Calculated properties

Task: estimate the r²SCAN result for RhAsS (P213) (calculated at 600 K).
Answer: κ_lat 13 W/mK, isotopically pure lattice thermal conductivity 13 W/mK, κ_ph with boundary scattering for 100 nm grains 8.1 W/mK, phonon thermal diffusivity 5.5 mm²/s, isochoric heat capacity Cv 2.46 MJ/(m³ K) and heat-capacity-weighted relative anharmonic linewidth (% of phonon frequency) 0.64